Formula; Space group; Case; Method; Result
TiGaGe; Cmcm; -; DFT-r2SCAN; average volume per atom 15.8 A^3/atom
Ti3NbP3; Pm-3m; -; DFT-r2SCAN; average volume per atom 17.2 A^3/atom
Hf3TiO8; I-42m; -; DFT-HSE06; calculated bandgap 5.24 eV
tetragonal zirconium copper silicide (Zr4CuSi); P4/mcc; (111) face; DFT-r2SCAN; surface energy 1.95 J/m2
monoclinic silver gallium telluride (Ag2GaTe3); Cc; (13-3) face; r2SCAN+rVV10; surface energy 0.43 J/m2
orthorhombic hafnium gallium nitride (Hf4GaN2); Cmcm; -; DFT-r2SCAN; bulk modulus B 193 GPa
TaTe5; Cmcm; -; rev-vdW-DF2; "density 7.37 g/cm³; energy relative to the most stable decomposition products 62 meV per atom; N(EF) 0.51 per eV per atom"
rhombohedral rubidium scandium selenide (RbScSe2); R-3m; -; DFT-HSE06; "calculated Eg^dir 3.12 eV; calculated SOC-corrected band gap 2.13 eV"
monoclinic calcium hafnium oxide (Ca2Hf3O8); C2/m; -; G0W0 with the Bethe-Salpeter equation (from r2SCAN); "lowest direct exciton energy (G0W0+BSE) 5.92 eV; calculated binding energy of the exciton associated with the optical gap 0.87 eV"
monoclinic zirconium telluride (ZrTe3); P21/m; -; vdW-DF-cx; formation energy per atom -0.73 eV per atom
rhombohedral B2O6SrZr; R-3; -; DFT-HSE06; net magnetic moment μ 0.00 μ_B/atom
Rb2HgSnTe4; I-42m; -; r2SCAN+rVV10; "rigidity modulus 12 GPa; modulus of elasticity in tension 30 GPa"